DFT results

* AlCl3I on Al/Cu-terminated θ-CuAl2(101): rev-vdW-DF2 (remark: some starts fell apart, so it may be short-lived) smallest bond length between Al of the adsorbate and Cu of the surface 2.40 Å, minimum Al(ads)-Al(surf) bond distance 3.12 Å, smallest bond length between Cl of the adsorbate and Al of the surface 2.33 Å, smallest bond length between I of the adsorbate and Al of the surface 2.66 Å, maximum Al–Cl bond distance in the adsorbate 2.51 Å, length of the Al–I bond in the adsorbed state 2.92 Å